Calculated properties

compound  symmetry  case  functional  remark  result
inverse spinel MgGa₂O₄  P4₁22, no. 91  (001) surface  r2SCAN meta-GGA  may be polar  surface energy per unit area 2.25 J m⁻²
Pb₂BiAsTe₂  C2/c, no. 15  neutral vacancy on the Te sublattice (V_Te), Te-rich  r²SCAN+rVV10  -  formation energy 1.75 eV
TaNb2O6  P42/mnm  -  HSE06 hybrid DFT  -  calculated band-gap energy 0.43 eV
Ta5GeB2  I4/mcm  (114) surface  r2SCAN meta-GGA  -  surface energy per unit area 2.99 J m⁻²
Ag₈BiGa₇O₁₆  C2/m, no. 12  -  r²SCANh  -  average volume per atom 12.5 Å³ per atom
Rh₂AlGe₂  P-3m1, no. 164  (0001) surface, sites: 1  RPA, on RPBE's structures  -  E_ads(H) from the RPA 0.14 eV
La₄Te₃S  R-3m, no. 166  -  r²SCAN+rVV10  -  formation energy from the elements -1.98 eV/atom
Tl₂SiS₃  P-1, no. 2  -  optB86b-vdW  -  net magnetic moment μ 0.00 μB/atom